Calculated properties

According to HSE06, a Mg_Hf-Ti_Hf pair in monoclinic HfO2 (net spin 0 μB at charge 0 and 1 μB at charge -1, in a metastable form at charge -1) (remark: one charge is never the lowest (negative U); such barriers missed their lab check, and real ones can be far lower) has a classical e⁻ capture barrier (CCD curve crossing, q_initial = 0) of 0.19 eV and an Eb (Marcus), electron capture, q = 0 of 0.18 eV.
According to HSE06 on r²SCAN+rVV10 geometries, polar orthorhombic (Pca21) Hf0.75Zr0.25O2 with Sr on 6.25% of the cation sites and compensating vacancies on 3.12% of the O sites (stress-free, one quasi-random Hf23Zr7Sr2O62 cell, uniform polarization reversal with the polar and spacer layers swapping roles) (remark: not checked against measurements; the band's highest image may be no saddle) has a ferroelectric switching barrier of 57.9 meV per formula unit.